| compound | space group | case | method | remark | result |
|---|---|---|---|---|---|
| TiPt2IrSi4 | Pm | - | DFT-PBEsol | doubtful | near-Fermi-level density of states (DOS, window half-width ≈ 0.2 eV) 0.356 states/eV per atom |
| tungsten phosphide | P63/mmc | at 10 GPa | AM05 | - | near-Fermi-level density of states (DOS, window half-width ≈ 0.2 eV) 0.352 states/eV per atom; ΔH relative to the WC structure type 65.98 meV per atom |